First-principles data

Ba2YNbO6 [C2/m] by r2SCAN shifted to the HSE06 gap → refractive index extrapolated to infinite wavelength 2.05, electronic part of the relative permittivity (εel) 4.21, n at 589 nm 2.10, long-wavelength refractive-index anisotropy 0.008, Δn at 589 nm 0.008, V-number 31
tetragonal Li1 Mn1 Rb1 Se2 [I-4m2, No. 119] by r2SCAN+rVV10 → distance between the nearest lithium and selenium atoms 2.54 Å, distance between the nearest manganese and selenium atoms 2.54 Å, distance between the nearest rubidium and selenium atoms 3.62 Å